First-principles data

LaZrSb (lanthanum zirconium antimonide) in No. 139 by r2SCAN -> E_form -0.95 eV per atom